zircon-type ScPO<sub>4</sub> by r2SCAN => crystallographic density D<sub>x</sub> 3.70 g/cm³, ΔE vs. competing phases -152 meV atom⁻¹, E<sub>coh</sub> 6.28 eV per atom [experiment: density 3.7 g/cm³ (tetragonal)]